First-principles data

DFT (r2SCAN) predicts that SrLaZn2 (P4/mmm) has a ρ × λ (worst axis) of 34.2 ×10⁻¹⁶ Ω m² and a degree of spin polarization of the current of -11 %. r2SCAN+U+rVV10 gives AgCu2PdCl6 (P-1, #2) a ρ × λ (worst axis) of 84.9 ×10⁻¹⁶ Ω m² and a degree of spin polarization of the current of 100 %.